DFT-PBEsol run on monoclinic Ga2S2Te in Cc, +3% uniaxial strain along [100] finished: lowest optical phonon frequency at Γ (imaginary shown as negative) = 49.84 cm⁻¹